Calculated properties

Crystal, Symmetry, System, Functional, Remark, Calculated E_gap [eV], lab value
AgCaO₂, P4/mmm, -, HSE06, -, 0.00, -
Ba4Au2SbP, P2/m, -, HSE06, -, 0.44, -
SnTe, Pm-3m, -, HSEsol, -, 0.00, "SnTe (phase not stated): band gap = 0.3 eV (4 K, approximate)"
CuPt₅P, P4/mmm, -, HSE06, -, 0.00, -
Al₅Cu₂NiCo₂, Cm, -, HSEsol, -, 0.00, -
NiBaO₂, Cmcm, "(100)-plane biaxial strain: +2.4%, cell clamped out of plane", LDA, -, 0.32, -
Rh, Fm-3m, +2% biaxial strain in the (110) plane, PBEsol, -, 0.00, "unstrained Rh (Fm-3m): band gap = 0 eV (a metal, no gap)"
simple hexagonal Si, -, initial space group Cmcm, PBEsol, -, 0.00, "Si (diamond structure, Fd-3m): band gap = 1.1 eV (0 K)"
Pb2MnZnO2SeS, P3m1, -, PBEsol+DMFT, -, 1.53, -
CuIrMg₂O₆, R3, -, PBEsol+DMFT, -, 0.00, -
C₅H₁₀N₂O₇P₂, P-1, external pressure of 2 GPa, r²SCAN0, -, 7.24, -
In₃AuSb₂Te₂, P-4m2, -, LDA, -, 0.00, -
BaAsTe₂F, C2/m, -, HSE06+D3(BJ), -, 0.40, -
Pt₂CoW₂Si₄, P3m1, using the W₂CoNi₂Si₄ cell parameters, SOGGA11, -, 0.00, -
SnTa₂ZrSe₈, P2/m, +1% [010] uniaxial strain, r²SCAN+rVV10, -, 0.00, -
Y₂C electride, R-3m, under biaxial strain of +0.75% in the (10-10) plane, WC, -, 0.00, "unstrained Y2C (R-3m): band gap = 0 eV (metallic, no gap)"
Ti2ZnGa3, Cmmm, -1.5% uniaxial strain along [100], HSE06, -, 0.00, -
InVO4, I41/a, +1.5% shear strain between [100] and [001], B1WC, -, 3.03, -
36H-SiC, -, "(0001)-plane biaxial strain: +1%, cell clamped out of plane", HSE06, -, 2.68, "unstrained SiC (6H, P63mc): band gap = 3.0 eV (298 K)"
NaCl-type PuSb, -, under biaxial strain of +0.75% in the (001) plane, r2SCAN, -, 0.00, -
Pd₂Ir, Pnma, using the CoPd₂ cell parameters, r2SCAN, -, 0.00, -
C₂₃H₁₁F₅O₂S₂, P-1, -, sX-LDA, -, 1.81, -
Al₆MnLa, P4/mmm, spin polarisation off, PBEsol, -, 0.00, -
CH₄N₂Se, Pmc2₁, using the CH₄N₂S cell parameters, PBE0, "doubtful: a control may not isolate what it is meant to, or may not be quite as described", 4.73, -